- CdHg2TeSe2 [Cmc2_1, orthorhombic]: r2SCAN+rVV10 shear modulus 13 GPa, Young's modulus 35 GPa
- AlMn8NbHf2 [P3m1, trigonal]: r2SCAN shear modulus 80 GPa, Young's modulus 184 GPa
- PbHf2C [P6_3/mmc, hexagonal]: r2SCAN+rVV10 shear modulus 87 GPa, Young's modulus 215 GPa
- Fe2Zr4N [Fd-3m, cubic]: r2SCAN shear modulus 69 GPa, Young's modulus 178 GPa
- MnTlCl3 [Pnma, orthorhombic]: r2SCAN shear modulus 14 GPa, Young's modulus 37 GPa
- Sn2Mg6La [P4/mmm, tetragonal]: r2SCAN shear modulus 25 GPa, Young's modulus 63 GPa
- HgLu2O4 [C2/m, monoclinic]: r2SCAN shear modulus 54 GPa, Young's modulus 143 GPa
- TiGaO3 [P-3, trigonal]: r2SCAN shear modulus 53 GPa, Young's modulus 140 GPa
- NdBr2Cl [Pm]: r2SCAN+rVV10 shear modulus 19 GPa, Young's modulus 50 GPa
- bcc Fe [Im-3m]: r2SCAN shear modulus 66 GPa, Young's modulus 177 GPa [measured: shear modulus = 84 GPa (α, bcc), Young's modulus = 206 GPa (ferrite)]
- PrMoN2 [Pnma]: r2SCAN shear modulus 102 GPa, Young's modulus 248 GPa
- PbTh2C [R-3m, rhombohedral]: r2SCAN shear modulus 38 GPa, Young's modulus 99 GPa
- LaZnAl [P63mc]: r2SCAN shear modulus 42 GPa, Young's modulus 104 GPa
- Ga3IrY2 [P6_3/mmc, hexagonal]: r2SCAN shear modulus 57 GPa, Young's modulus 143 GPa
- Co12DyB6 [R-3m, rhombohedral]: r2SCAN shear modulus 117 GPa, Young's modulus 298 GPa
- BiSn2Ga [R3m, rhombohedral]: r2SCAN+rVV10 shear modulus 23 GPa, Young's modulus 59 GPa